DFT results

According to r²SCAN+U, Mg1 Mn3 O8 Ti1 [P1] has an enthalpy of formation of -2.36 eV/atom.

According to r2SCAN, O3 Pb2 Tl2 [C2/c] has an energy separation between the two highest valence bands of 0.21 eV.

According to r²SCAN+rVV10, C₂₆H₂₈O₄ [P1̄] has a formation energy relative to the convex hull of 219 meV atom⁻¹, a cohesive energy per atom of 4.89 eV/atom and a mass per unit volume of 1.31 g/cc.

According to r²SCAN+U, MgV2O2F6 [C2] has a magnetic moment per atom of 0.18 μB per atom.

According to r2SCAN, C1 Hf1 Se1 Ti1 [R3m] has a Hf 5d projected DOS at the Fermi level (states/eV per Hf atom) of 0.19, a Ti 3d projected DOS at the Fermi level (states/eV per Ti atom) of 0.30, a C 2p projected DOS at the Fermi level (states/eV per C atom) of 0.026 and a Se 4p projected DOS at the Fermi level (states/eV per Se atom) of 0.017.

At the r²SCAN+rVV10 level, C₁₃H₁₉Cl₂NO [P1̄] shows a nearest-neighbour H–N distance of 1.04 Å, a nearest-neighbour C–H distance of 1.08 Å, a nearest-neighbour C–O distance of 1.22 Å, a nearest-neighbour C–C distance of 1.38 Å, a nearest-neighbour C–Cl distance of 1.73 Å and a nearest-neighbour H–Cl distance of 2.05 Å.

At the r2SCAN level, NbRhSn [F-43m] shows an electron DOS effective mass of 0.64 m0, an effective DOS N_c (T = 300 K) of 1.3e+19 per cm³, an energy of the next conduction band above the lowest one of 0.43 eV, an effective hole mass of 0.49 m0, an effective hole mass for density of states calculations of 2.0 m0 and a N_V (300 K) of 7.1e+19 per cm³.

According to r²SCAN+rVV10, diaboleite (Pb₂Cu(OH)₄Cl₂) has a hole effective mass along [001] of 0.64 m0.